Simulation summary

HSE06 gives hexagonal AuBiSr(11-20) surface (P-6m2, No. 187) (film thickness 7.2 Å) a calculated VBM–CBM gap of 0.00 eV.
r2SCAN+rVV10 predicts that the (010) surface of Cu2AsSe2S (Cmc21) (7.3 Å film) has a calculated VBM–CBM gap of 0.00 eV.